DFT results

When BaPd(IO3)4 (space group P1, No. 1) is calculated with B3LYP, the formation energy is -0.62 eV per atom.